Computed values

When Sr2Ge2Bi (space group P4/mbm) is calculated with DFT (r2SCAN), the cell volume per atom is 28.9 Å³/atom.

When Sc2Zr3N4 (space group R-3m) (no spin) is calculated with DFT (r2SCAN), the cell volume per atom is 13.1 Å³/atom.

We ran DFT (r2SCAN) on Ag2BeSiS4 (space group I-4) and found that its cell volume per atom is 19.1 Å³/atom.

When Zn16TeSe15 (space group Cm) is calculated with r2SCANh, the cell volume per atom is 23.1 Å³/atom.

We ran hybrid DFT (HSE06) on Cu2HgSiTe2Se2 (space group C2) and found that its cell volume per atom is 25.4 Å³/atom.

We ran r2SCAN+rVV10 on Ag2GeTeS2 (space group Imm2) and found that its cell volume per atom is 24.8 Å³/atom.

When Cu2HgSe3 (space group R3m) is calculated with r2SCAN+rVV10, the cell volume per atom is 22.6 Å³/atom.

We ran DFT (r2SCAN) on Fe7Pd6 (space group Pbam) and found that its cell volume per atom is 13.5 Å³/atom.